Computed values

1. Cu at the Σ3 (112)[1-10] twin (coherent, symmetric tilt) in bcc Mo, sitting substitutionally on Mo positions, solute excess counted as 1.37 solute atoms per nm²: r²SCAN closest Cu-Mo approach 2.66 Å, Bader charge qB of the Cu impurity -0.41 e, dilation normal to the GB plane relative to the clean GB -0.03 Å